{"formula": "gaseous Sc(SiH3)3", "case": "name: tris(silyl)scandium", "xc": "ωB97M-V//ωB97X-D3(BJ)", "silicon 3p content of the orbital vacated by vertical electron removal [%]": 63, "scandium 3d content of the orbital vacated by vertical electron removal [%]": 16, "hydrogen 1s content of the orbital vacated by vertical electron removal [%]": 8, "silicon 3s content of the orbital vacated by vertical electron removal [%]": 6, "fraction of the orbital vacated by vertical ionization not spanned by the occupied free-atom shells [%]": 5, "r_rms of the orbital vacated on vertical ionisation [Å]": 2.3}
{"formula": "gaseous SiHMeCl", "case": "name: chlorohydrido(methyl)silicon", "xc": "ωB97M-V//ωB97X-D3(BJ)", "silicon 3p content of the orbital vacated by vertical electron removal [%]": 58, "silicon 3s content of the orbital vacated by vertical electron removal [%]": 14, "chlorine 3p content of the orbital vacated by vertical electron removal [%]": 12, "hydrogen 1s content of the orbital vacated by vertical electron removal [%]": 8, "carbon 2p content of the orbital vacated by vertical electron removal [%]": 4, "r_rms of the orbital vacated on vertical ionisation [Å]": 1.7}
{"formula": "gaseous Si(CF3)F", "case": "name: fluoro(trifluoromethyl)silicon", "xc": "ωB97M-V//ωB97X-D3(BJ)", "silicon 3p content of the orbital vacated by vertical electron removal [%]": 34, "silicon 3s content of the orbital vacated by vertical electron removal [%]": 24, "fluorine 2p content of the orbital vacated by vertical electron removal [%]": 22, "carbon 2p content of the orbital vacated by vertical electron removal [%]": 9, "carbon 2s content of the orbital vacated by vertical electron removal [%]": 6, "fraction of the orbital vacated by vertical ionization not spanned by the occupied free-atom shells [%]": 6}
{"formula": "gaseous Si(SiMe3)F3", "case": "name: trifluoro(trimethylsilyl)silane", "xc": "ωB97M-V//ωB97X-D3(BJ)", "silicon 3p content of the orbital vacated by vertical electron removal [%]": 38, "carbon 2p content of the orbital vacated by vertical electron removal [%]": 17, "fluorine 2p content of the orbital vacated by vertical electron removal [%]": 16, "silicon 3s content of the orbital vacated by vertical electron removal [%]": 13, "hydrogen 1s content of the orbital vacated by vertical electron removal [%]": 9, "fraction of the orbital vacated by vertical ionization not spanned by the occupied free-atom shells [%]": 5}
{"formula": "gaseous Zr(SiH3)4", "case": "name: tetrakis(silyl)zirconium", "xc": "ωB97M-V//ωB97X-D3(BJ)", "silicon 3p content of the orbital vacated by vertical electron removal [%]": 50, "zirconium 4d content of the orbital vacated by vertical electron removal [%]": 32, "hydrogen 1s content of the orbital vacated by vertical electron removal [%]": 8, "silicon 3s content of the orbital vacated by vertical electron removal [%]": 5, "r_rms of the orbital vacated on vertical ionisation [Å]": 2.4}
{"formula": "gaseous SiH(SH)", "case": "name: hydrido(sulfanyl)silicon", "xc": "ωB97M-V//ωB97X-D3(BJ)", "silicon 3p content of the orbital vacated by vertical electron removal [%]": 44, "silicon 3s content of the orbital vacated by vertical electron removal [%]": 27, "sulfur 3p content of the orbital vacated by vertical electron removal [%]": 15, "hydrogen 1s content of the orbital vacated by vertical electron removal [%]": 10, "r_rms of the orbital vacated on vertical ionisation [Å]": 1.8}
{"formula": "gaseous SiCl2(NEt2)", "case": "name: dichloro(diethylamido)silicon", "xc": "ωB97M-V//ωB97X-D3(BJ)", "silicon 3p content of the orbital vacated by vertical electron removal [%]": 28, "silicon 3s content of the orbital vacated by vertical electron removal [%]": 23, "chlorine 3p content of the orbital vacated by vertical electron removal [%]": 20, "nitrogen 2p content of the orbital vacated by vertical electron removal [%]": 19, "fraction of the orbital vacated by vertical ionization not spanned by the occupied free-atom shells [%]": 5, "r_rms of the orbital vacated on vertical ionisation [Å]": 1.9}
{"formula": "gaseous Si(NEt2)", "case": "name: (diethylamido)silicon", "xc": "ωB97M-V//ωB97X-D3(BJ)", "silicon 3p content of the orbital vacated by vertical electron removal [%]": 95, "r_rms of the orbital vacated on vertical ionisation [Å]": 1.8}
{"formula": "gaseous GaH2(SiMe3)", "case": "name: dihydrido(trimethylsilyl)gallium", "xc": "ωB97M-V//ωB97X-D3(BJ)", "silicon 3p content of the orbital vacated by vertical electron removal [%]": 30, "gallium 4p content of the orbital vacated by vertical electron removal [%]": 26, "hydrogen 1s content of the orbital vacated by vertical electron removal [%]": 22, "carbon 2p content of the orbital vacated by vertical electron removal [%]": 12, "fraction of the orbital vacated by vertical ionization not spanned by the occupied free-atom shells [%]": 5, "r_rms of the orbital vacated on vertical ionisation [Å]": 2.1}
{"formula": "gaseous Al(SiH3)3", "case": "name: tris(silyl)aluminium", "xc": "ωB97M-V//ωB97X-D3(BJ)", "silicon 3p content of the orbital vacated by vertical electron removal [%]": 56, "aluminum 3p content of the orbital vacated by vertical electron removal [%]": 21, "hydrogen 1s content of the orbital vacated by vertical electron removal [%]": 13, "silicon 3s content of the orbital vacated by vertical electron removal [%]": 4, "fraction of the orbital vacated by vertical ionization not spanned by the occupied free-atom shells [%]": 5, "r_rms of the orbital vacated on vertical ionisation [Å]": 2.3}
{"formula": "gaseous Sn(SiH3)4", "case": "name: tetrakis(silyl)tin", "xc": "ωB97M-V//ωB97X-D3(BJ)", "silicon 3p content of the orbital vacated by vertical electron removal [%]": 45, "tin 5p content of the orbital vacated by vertical electron removal [%]": 34, "hydrogen 1s content of the orbital vacated by vertical electron removal [%]": 14, "r_rms of the orbital vacated on vertical ionisation [Å]": 2.4}
{"formula": "gaseous SiMe2(NHtBu)", "case": "name: (tert-butylamido)dimethylsilicon", "xc": "ωB97M-V//ωB97X-D3(BJ)", "silicon 3p content of the orbital vacated by vertical electron removal [%]": 48, "nitrogen 2p content of the orbital vacated by vertical electron removal [%]": 16, "silicon 3s content of the orbital vacated by vertical electron removal [%]": 13, "carbon 2p content of the orbital vacated by vertical electron removal [%]": 8, "hydrogen 1s content of the orbital vacated by vertical electron removal [%]": 7, "fraction of the orbital vacated by vertical ionization not spanned by the occupied free-atom shells [%]": 5}
{"formula": "gaseous SiHF", "case": "name: fluorosilylene", "xc": "ωB97M-V//ωB97X-D3(BJ)", "silicon 3p content of the orbital vacated by vertical electron removal [%]": 43, "silicon 3s content of the orbital vacated by vertical electron removal [%]": 26, "hydrogen 1s content of the orbital vacated by vertical electron removal [%]": 19, "fluorine 2p content of the orbital vacated by vertical electron removal [%]": 8, "r_rms of the orbital vacated on vertical ionisation [Å]": 1.6}
{"formula": "gaseous SiH3(SiMe3)", "case": "name: (trimethylsilyl)silane", "xc": "ωB97M-V//ωB97X-D3(BJ)", "silicon 3p content of the orbital vacated by vertical electron removal [%]": 61, "hydrogen 1s content of the orbital vacated by vertical electron removal [%]": 16, "carbon 2p content of the orbital vacated by vertical electron removal [%]": 16, "r_rms of the orbital vacated on vertical ionisation [Å]": 2.0}
{"formula": "gaseous SiMe2(nPr)", "case": "name: dimethyl(propyl)silicon", "xc": "ωB97M-V//ωB97X-D3(BJ)", "silicon 3p content of the orbital vacated by vertical electron removal [%]": 65, "hydrogen 1s content of the orbital vacated by vertical electron removal [%]": 11, "silicon 3s content of the orbital vacated by vertical electron removal [%]": 11, "carbon 2p content of the orbital vacated by vertical electron removal [%]": 9, "r_rms of the orbital vacated on vertical ionisation [Å]": 1.8}
{"formula": "gaseous SiH2I", "case": "name: iodosilyl radical", "xc": "ωB97M-V//ωB97X-D3(BJ)", "silicon 3p content of the orbital vacated by vertical electron removal [%]": 57, "iodine 5p content of the orbital vacated by vertical electron removal [%]": 22, "silicon 3s content of the orbital vacated by vertical electron removal [%]": 11, "hydrogen 1s content of the orbital vacated by vertical electron removal [%]": 6, "r_rms of the orbital vacated on vertical ionisation [Å]": 1.9}